With r²SCAN, we obtain for Ni14AlSi in P4/mmm a net magnetization of 0.54 T and a P(E_F) of -74 %.

With r²SCAN+rVV10, we obtain for tetragonal SrBi2Cu2O4Se2 in No. 139 a real dielectric function ε_1(633 nm) of 4.0 and an imaginary part of the dielectric constant at a wavelength of 633 nm of 1.0.

With r²SCAN, we obtain for hexagonal Ti4AuC2Sb in No. 187 a L* of 76, a CIE a* of 6, a CIELAB b* of 8 and a C*_ab of 10.

Calculations on tetragonal Nb5IrPt4 in No. 123 with r²SCAN yield an ω_p of 6.10 eV, an rms electron group velocity at E_F of 6.30 ×10⁵ m/s, an interconnect figure of merit ρλ of 8.77 ×10⁻¹⁶ Ω m², an ω_p,min of 4.68 eV, a maximum plasma frequency of 6.70 eV and a best-axis ρλ of 7.29 ×10⁻¹⁶ Ω m².

Calculations on rhombohedral Ba2La2CoTe2O12 in No. 148 with HSE06 yield a calculated band gap of 4.01 eV.

Calculations on monoclinic VNiSi in No. 11 with r²SCAN yield a calculated band gap of 0.00 eV.

Calculations on orthorhombic Sc2Pt in No. 62 with r²SCAN yield an unscreened Drude plasma frequency ħω_p of 2.19 eV, a lowest of the three principal unscreened plasma energies of 1.64 eV, a lowest bulk plasmon energy of 13.26 eV, a −ε′/ε″ (633 nm) of 0.01, a solar absorptance at zero transmittance of 49 % and a light transmittance τ_v of a 10 nm layer of 31 %.

With HSE06, we obtain for monoclinic C10H12BN3O2 in No. 7 a calculated band gap of 3.97 eV.

With r²SCAN, we obtain for Y2NiRh3Ga4 in P-4m2 an ω_p of 4.51 eV, an rms electron group velocity at E_F of 5.46 ×10⁵ m/s, an interconnect figure of merit ρλ of 13.6 ×10⁻¹⁶ Ω m², an ω_p,min of 3.73 eV, a maximum plasma frequency of 4.85 eV and a best-axis ρλ of 11.2 ×10⁻¹⁶ Ω m².

Calculations on orthorhombic Ag2InF5 in No. 63 with HSE06 yield a calculated band gap of 3.00 eV.

Calculations on BaLa3Ru in C2/m with r²SCAN yield a Ba 5p electron count per atom (filled states) of 5.9, a centroid of the occupied Ba 5p PDOS (E_F = 0) of -14.55 eV, a La 5d electron count per atom (filled states) of 2.2, a centroid of the occupied La 5d PDOS (E_F = 0) of -1.53 eV, a La 4f electron count per atom (filled states) of 0.2 and a centroid of the occupied La 4f PDOS (E_F = 0) of -1.84 eV.

Calculations on monoclinic K3AmAs2S8 in No. 15 with r²SCAN+rVV10 yield a net magnetization of 0.18 T.

With r²SCAN+rVV10, we obtain for hexagonal Ba2SrI6 in No. 189 an atomic volume of 39.8 Å³/atom.

With r²SCAN shifted to the HSE06 gap, we obtain for trigonal Mg2ZnF6 in No. 164 a RI at 589 nm (polarization ⊥ c) of 1.42 and a c-axis refractive index at 589 nm of 1.40.

Calculations on triclinic Cr7(PO4)6 in No. 2 with r²SCAN+U yield an elastic stiffness C45 of -4.8 GPa, an elastic stiffness C46 of -8.9 GPa and an elastic stiffness C56 of 6.0 GPa.

Calculations on EuTaO4 in C2/c with r²SCAN yield an electron effective mass m* of 16.00 m_e.